formula & system & method & activation entropy at 298 K and 1 bar relative to the separated reactants on the singlet surface [J/(mol K)] & zero-point vibrational energy contribution to the enthalpy of activation from separated reactants along the singlet path [kJ mol⁻¹] \\
\hline
gas-phase reaction MoOF4 + SiF(OSiH3)3 → Mo(OSi(OSiH3)3)F5 & second reactant: a molecular model of a fluoride; surface modeled: silica & ωB97X-D3(BJ) (ωB97X-V for some structures) & -194.9 & 2.4 \\
gas-phase reaction Ru(EtCp)(dmpd) + Si(NH2)4 → Ru(NHSi(NH2)3)(EtCp) + Hdmpd & second reactant: a molecular model of an amino group; surface modeled: silicon nitride; Hdmpd: 2,4-dimethyl-1,3-pentadiene, dmpd: 2,4-dimethylpentadienyl & ωB97X-D3(BJ) & -186.5 & -9.0 \\